MeNHNH2 adsorbed on α-cristobalite SiO2(101) with 4.9 single silanols per nm², coverage 0.61 per nm², intact / r2SCAN+rVV10 / O-H(surf)···N hydrogen bond length (shortest, H···N): 1.69 Å / largest change in C-N bond length on adsorption: 0.010 Å